{"compound": "AlSiP", "space_group": "P3m1, #156", "method": "r2SCAN meta-GGA", "n (E ⊥ c)": 2.989, "refractive index for light polarized along the c axis": 2.992}
{"compound": "RbMgAsO4·6H2O", "space_group": "Pmn21, #31", "method": "r2SCAN meta-GGA", "refractive index for light polarized along the a axis": 1.526, "n (E ∥ b)": 1.527, "refractive index for light polarized along the c axis": 1.527}